Calculated properties

r2SCAN+rVV10 gives LaMgNi2P2 (#164) a calculated band gap of 0.00 eV.
SCAN gives MgO2Zn (#115) (biaxially strained by +1% in the (001) plane) a calculated band gap of 2.19 eV. In experiments on Mg0.5Zn0.5O (alloy), the band gap is 4.5 eV (film, metastable solid solution).
HSE06 gives SSe3Zn4 (#8) (-1.5% (001) biaxial strain, out-of-plane dimension fixed) a calculated band gap of 2.67 eV.
HSEsol gives Be2CdS4Zn (#7) a calculated band gap of 4.08 eV.
HSE06 gives GeSn (#187) (uniaxial strain ∥ [0001]: -3%, transverse dimensions constant) a calculated band gap of 0.00 eV.
Hartree-Fock predicts that InSSiTe2 (#5) (under an applied pressure of 2 GPa) has a calculated band gap of 6.10 eV.
HISS gives BaCuInSi2 (#119) (cell parameters taken from BaCuAlSi2) a calculated band gap of 0.00 eV.
optB88-vdW gives GeS2 (P3121) (+0.75% biaxial strain in the (0001) plane) a calculated band gap of 1.70 eV. Experimentally, unstrained GeS2 (amorphous) has an optical gap of 3.15 eV.